Simulation summary

## Ge3Sn (C2/m), (110) surface, 11.9 Å film, hydrogen-capped
WC results
E$_{vac}$ − E$_{CBM}$: 3.86 eV

## ordered ZnSe$_{0.5}$Te$_{0.5}$ (P$\bar{4}$m2), phosphorus atom occupying a tellurium lattice site, 1 in 8
DFT-LDA results
calculated widest gap in the density of states around E$_{F}$: 0.878 eV
calculated gap between the highest occupied and lowest unoccupied levels: 0.000 eV
experiment: undoped ZnSe0.5Te0.5 (alloy, F-43m): band gap = 2.12 eV

## Sb$_{2}$SeTe$_{2}$, neutral vacant antimony site in a sheet, 35-atom cell
HSEsol results
remark: doubtful
VBM depth below vacuum: 5.37 eV

## damiaoite (PtIn$_{2}$), zinc atom occupying an indium lattice site, 1 in 16
r2SCAN meta-GGA results
a: 6.385 Å
mean distance between the dopant and its 4 nearest neighbours: 2.735 Å
relative change in volume per atom: -1.202 %

## RuIr (R$\bar{3}$m)
PW91 results
ΔH$_{f}$: -0.01 eV per atom

## Sb2Se3, sheet
DFT (PBEsol) results
VBM depth below vacuum: 5.25 eV

## MoFeP (Pnma), (010) face, 3.6 Å film
DFT (PBEsol) results
remark: doubtful
E$_{vac}$ − E$_{F}$: 4.82 eV

## Hf$_{3}$C$_{2}$N (I4/mmm), (001) face, 13.7 Å film
DFT (PBEsol) results
electronic DOS in a window of about ±0.2 eV centered on the Fermi energy: 0.163 states/eV per atom

## RbKLa2Te4 (C2/m), (010) surface, 4.7 Å film
DFT (PBE) results
E$_{vac}$ − E$_{CBM}$: 2.58 eV

## MoVS$_{4}$ (Pmma), 2D sheet, 1 layer
r2SCAN meta-GGA results
electronic DOS in a window of about ±0.2 eV centered on the Fermi energy: 0.486 states/eV per atom

## Pb3S2Se (P-3m1), (10-10) surface, 3.7 Å film
DFT (PBEsol) results
surface energy: 0.52 J/m2

## Mn$_{3}$Ge (P6$_{3}$/mmc), (0001) face, 4.2 Å film
DFT (PBE) results
surface energy: 1.85 J/m2